Simulation summary

At the r2SCAN level, interstitial F (Fᵢ) diffusion in zinc blende boron arsenide (q=-1) (remark: this method missed its lab check) shows a migration energy for three-dimensional diffusion of 0.84 eV. According to r2SCAN, the (114) face of tetragonal Mn₃Co₄Al (space group I4/mmm, No. 139) (Mn₃Co₄Al termination above Mn₃Co₄Al) has a sphere-integrated magnetisation of the outermost cobalt atoms of 1.62 Bohr magnetons and a sphere-integrated magnetisation of the outermost manganese atoms of 3.49 Bohr magnetons. At the r2SCAN level, the (101̄1) face of rhombohedral Mg₂PtZn₃ (space group R3̄m, No. 166) (Mg termination above Zn) shows a work function φ of 4.1 eV. According to r2SCAN, the (010) surface of Dy3Fe2Si3 (space group Cmcm) (ending in 2 Dy over 2 Si) has a surface energy per unit area of 1.1 J/m^2. At the r2SCAN level, the (001) surface of BaSiO3 (space group P212121) (ending in O over Ba) shows an occupied surface-state energy relative to the VBM of 0.35 eV and a mean in-plane tensile surface stress of 0.9 N/m. According to HSE06, a randomly substituted solid solution of Cd₀.₆₂₅Sn₀.₃₇₅S (space group P6₃mc, No. 186) (remark: The cell didn't keep the structure that is given, since its atoms moved up to 1.9 Å from their sites and it was strained by 5%, so its values are those of a distorted form) has a calculated E_g of 1.8 eV. According to r2SCAN, the (0001) face of hexagonal CaRh₃B₂ (space group P6/mmm, No. 191) (a half-occupied layer of CaB₂ termination above 3 Rh) has a mean in-plane tensile surface stress of 0.4 N/m. At the r2SCAN level, the (010) face of triclinic LaAg(SeO₄)₂ (space group P1̄, No. 2) (O termination above O and AgO, from the bulk band edges) shows an E_vac − E_CBM of 4.2 eV. At the r2SCAN level, the (001) face of monoclinic Zn₄V₂O₉ (space group P2₁, No. 4) (2 O (out of 3 O) termination above O, V, a half-occupied layer of V, O, ZnO, O (out of 3 O) and 2 O) shows an occupied surface-state energy relative to the VBM of 0.53 eV and a mean in-plane tensile surface stress of 0.8 N/m. At the r2SCAN level, a neutral Y-site vacancy in tetragonal Y₂Au₂Pb (space group P4₂/mnm, No. 136) (Wyck. 4f, frac. coords [0.16, 0.16, 0], Y-rich regime) shows a formation energy before relaxation of 3.03 eV. According to r2SCAN, the (001) face of monoclinic strontium metaphosphate (space group P2₁/c, No. 14) (Sr termination above O, from the bulk band edges) has an ionisation energy of 5.7 eV. At the RPA+ on r²SCAN's orbitals level, interstitial Be (Beᵢ) diffusion in zinc blende aluminum arsenide (q=+2) shows a migration energy for three-dimensional diffusion of 1.01 eV.